{"compound": "NiCu2", "space_group": "I4/mmm", "system": "-2.4% uniaxial strain along [110], other dimensions held", "method": "DFT-HSE06", "density of states within about 0.2 eV of the Fermi level [states/eV per atom]": 0.352, "mean Fermi velocity [10⁵ m/s]": 8.473, "energy relative to the unstrained cell [meV/atom]": 4.064, "uniaxial stress, positive in tension [GPa]": -4.909}
{"compound": "Ba2Fe2OSe2F2", "space_group": "I4/mmm, No. 139", "method": "optB88-vdW", "density of states within about 0.2 eV of the Fermi level [states/eV per atom]": 0.404, "spin polarisation near the Fermi level [%]": -49.96, "largest spin moment on one atom [μB]": 3.399}
{"compound": "Y3SiC", "space_group": "Pm-3m, No. 221", "system": "constrained to the Sc3SiC lattice", "method": "AM05", "density of states within about 0.2 eV of the Fermi level [states/eV per atom]": 0.312}
{"compound": "Ba2SrInC (barium strontium indium carbide)", "space_group": "P4/mmm, No. 123", "system": "constrained to the Ba2SrInO lattice", "method": "DFT-PBEsol", "density of states within about 0.2 eV of the Fermi level [states/eV per atom]": 1.523, "Drude plasma energy (mean over directions) [eV]": 4.499, "Drude plasma energy (in the basal plane) [eV]": 4.592, "Drude plasma energy (along c) [eV]": 4.308, "resistivity times mean free path, ρλ (mean over directions) [10⁻¹⁶ Ω m²]": 10.29, "resistivity times mean free path, ρλ (in the basal plane) [10⁻¹⁶ Ω m²]": 10.14}
{"compound": "AlTaPt2", "space_group": "Pmm2", "method": "r2SCAN-L", "density of states within about 0.2 eV of the Fermi level [states/eV per atom]": 0.458, "mean Fermi velocity [10⁵ m/s]": 4.595}
{"compound": "Heusler LiAg2In", "method": "LDA (VWN)", "density of states within about 0.2 eV of the Fermi level [states/eV per atom]": 0.279, "mean Fermi velocity [10⁵ m/s]": 12.37}
{"compound": "Nb2Ta4Mo3 intermetallic", "space_group": "P-3m1, No. 164", "method": "DFT-r2SCAN", "density of states within about 0.2 eV of the Fermi level [states/eV per atom]": 0.878}
{"compound": "BeCdGe2Bi4", "space_group": "I-4, No. 82", "method": "DFT-PBEsol", "density of states within about 0.2 eV of the Fermi level [states/eV per atom]": 0.136, "shear modulus (Hill average) [GPa]": 17.33, "Young's modulus (Hill average) [GPa]": 45.92, "elastic constant C11 [GPa]": 58.28, "elastic constant C12 [GPa]": 36.73, "elastic constant C13 [GPa]": 35.68}
{"compound": "Fe2CoGe (iron cobalt germanide)", "space_group": "P4/mmm, No. 123", "system": "(100)-plane biaxial strain: +0.5%", "method": "r2SCAN+rVV10", "density of states within about 0.2 eV of the Fermi level [states/eV per atom]": 0.657, "mean Fermi velocity [10⁵ m/s]": 4.162, "spin polarisation near the Fermi level [%]": -46.79, "largest spin moment on one atom [μB]": 2.887, "energy relative to the unstrained cell [meV/atom]": 0.311, "mean in-plane stress, positive in tension [GPa]": 0.829}
{"compound": "Au3Cu5 intermetallic", "space_group": "Cmmm, No. 65", "system": "(001)-plane biaxial strain: +2.4%", "method": "r2SCAN+SOC", "density of states within about 0.2 eV of the Fermi level [states/eV per atom]": 0.255, "energy relative to the unstrained cell [meV/atom]": 5.334, "mean in-plane stress, positive in tension [GPa]": 2.312}
{"compound": "Ba2Mn3As2O2", "space_group": "I-4m2, No. 119", "method": "DFT-PBEsol", "density of states within about 0.2 eV of the Fermi level [states/eV per atom]": 0.410, "spin polarisation near the Fermi level [%]": -43.87, "largest spin moment on one atom [μB]": 3.607}
{"compound": "LaIr2Al2 intermetallic", "space_group": "I4/mmm, No. 139", "system": "constrained to the LaIr2Ga2 lattice", "method": "HISS+SOC", "density of states within about 0.2 eV of the Fermi level [states/eV per atom]": 0.422}
{"compound": "ZrNiCuSi2 (zirconium nickel copper silicide)", "space_group": "I-4m2, No. 119", "system": "uniaxially strained by +2.4% along [100]", "method": "DFT-PBEsol", "density of states within about 0.2 eV of the Fermi level [states/eV per atom]": 0.279, "energy relative to the unstrained cell [meV/atom]": 4.701, "uniaxial stress, positive in tension [GPa]": 4.700}
{"compound": "Pd3PtGeSi3", "space_group": "P4mm", "method": "DFT-HSE06", "density of states within about 0.2 eV of the Fermi level [states/eV per atom]": 0.294}
{"compound": "AuCuCoSn intermetallic", "space_group": "P3m1, No. 156", "method": "DFT (LDA)", "density of states within about 0.2 eV of the Fermi level [states/eV per atom]": 0.618, "mean Fermi velocity [10⁵ m/s]": 3.621}
{"compound": "AgCuZnPbSe4", "space_group": "I-4", "method": "DFT-r2SCAN", "density of states within about 0.2 eV of the Fermi level [states/eV per atom]": 0.250}